Simulation summary

PBEsol gives the (100) surface of Ir3RhAl4 (space group I4/mmm, tetragonal) (4.2 Å thick) a density of states within about 0.2 eV of the Fermi energy of 0.737 states/eV per atom. r2SCAN gives a V(Zn)^× center (site 2 of 4) in Zn7Ga3 (space group P-1, triclinic) (30-atom host supercell) (remark: doubtful) a density of states within about 0.4 eV of the Fermi energy of 0.239 states/eV per atom. PBEsol predicts that the (110) surface of Co2Pt (space group I4/mmm, tetragonal) (5.6 Å thick) has a work function of 5.18 eV. optPBE-vdW predicts that a Ge(Mn)^× center in CaCoMnGe2 (space group I-4m2, tetragonal) (25-atom host supercell) has a density of states within about 0.4 eV of the Fermi energy of 0.707 states/eV per atom, a near-EF spin polarization of -9.09 %, a net spin magnetisation per cell of 10.21 μB and a largest atomic spin magnetic moment of 2.673 μB. HSE06 predicts that the (11-20) surface of Y2AsSb (space group P63/mmc) (10.4 Å film) has a calculated VBM–CBM gap of 0.00 eV. vdW-DF3-opt2 gives an In(Au) center in Sc2AuAg3 (space group P4mm, tetragonal) (sublattice concentration 1/4) a density of states within about 0.4 eV of the Fermi energy of 0.363 states/eV per atom. PBEsol+DMFT gives the (001) surface of CoTi2Se4 (space group C2/m) (10.7 Å film) a max. long-lived d moment (PM state) of 0.785 μB, a max. instantaneous d moment of 1.586 μB and a quasiparticle mass enhancement 1/Z of 2.148. TM gives a Nb(V) center in VMo (space group Pm-3m, cubic) (sublattice concentration 1/16) a ΔE_sub of 0.23 eV. r2SCAN predicts that the (001) surface of NbMoSi (space group Pnma) (4.0 Å film) has a density of states within about 0.2 eV of the Fermi energy of 0.888 states/eV per atom. In experiments on bulk HfB2 (P6/mmm), the band gap is 0 eV (a metal, no gap). PBEsol predicts that the (10-11) surface of AlB2-type HfB2 (space group P6/mmm, hexagonal) (10.6 Å thick) has a calculated VBM–CBM gap of 0.00 eV. SevenNet-0 (machine-learned potential) predicts that Sr2Cu3O5 (space group Cmmm) has a ΔHf of -1.52 eV per atom. PBEsol predicts that BaAuO2 (space group P63/mmc, hexagonal) (remark: without LO-TO splitting) has an ω_max(Γ) of 692 cm-1. r²SCAN+rVV10 gives Ni4In2SnBi5 (space group P-42m, tetragonal) an atomic volume of 22.2 Å^3/atom. PBEsol gives a neutral In vacancy (11-fold site) in ScCoIn5 (space group P4/mmm) (28-atom cell) a density of states within about 0.4 eV of the Fermi energy of 0.479 states/eV per atom. r2SCAN gives HfTaNb4B8 (space group C2/m, monoclinic) a mass per unit volume of 9.180 g/cm^3, a ⟨dNN⟩ of 2.080 angstrom, a cell parameter a of 4.581 angstrom, a b-axis lattice constant of 14.11 angstrom, a lattice parameter c of 4.582 angstrom and a β angle of the conventional unit cell of 93.20 degrees. r²SCAN+rVV10 predicts that a Mn(Ta) center in Ba4Ta2O9 (space group P63/m, hexagonal) (sublattice concentration 1/4) has a ΔE_sub of 5.82 eV. MEAM (force field) predicts that CrNi5 (space group P-62m, hexagonal) has a GH of 80.39 GPa, a Young's modulus (Voigt–Reuss–Hill average) of 210.8 GPa, a C11 of 311.9 GPa, a C12 of 149.2 GPa, a C13 of 99.66 GPa and a C33 of 350.3 GPa. r²SCAN+D3(BJ) predicts that an isolated sheet of ThOPo (space group P4/nmm, tetragonal) (1L) has a me* of 0.29 mₑ. PBEsol gives a V(Co)^× center in IrCoCuSi (space group F-43m, cubic) (32-atom host supercell) a mean outward relaxation of the nearest neighbours around the defect of -0.057 angstrom and a largest atomic shift in the host crystal of 0.108 angstrom. MN15-L predicts that a V(As)^× center (next to 1 As, 1 Au and 2 Pt) in Pt3AuAs8 (space group R-3, rhombohedral) (24-atom host supercell) has a density of states within about 0.4 eV of the Fermi energy of 0.255 states/eV per atom. PBEsol gives a neutral N vacancy (next to 4 Ti) in HfTi2N4 (space group Cmcm) (42-atom cell, from the pure elements) a formation energy of 1.79 eV. HSE06 gives the (001) surface of LiCrGe2O6 (space group C2/c, monoclinic) (5.1 Å thick) a magnetic moment of 0.30 μB per atom. rVV10 gives an isolated sheet of NiO2 (space group P63mc, hexagonal) (4-layer-thick film) (remark: doubtful: two programs disagree under rVV10) a direction-averaged hole mass mh (harmonic mean) of 2.902 mₑ. r²SCAN+rVV10 predicts that TaPtCu4 (space group F-43m, cubic) has a density of states within about 0.4 eV of the Fermi energy of 0.421 states/eV per atom.